{"compound": "AlB2", "space_group": "P6/mmm", "system": "(10-11) surface, 18.3 Å film", "method": "SevenNet-l3i5 (machine-learned potential)", "surface energy γ [J/m^2]": 1.28}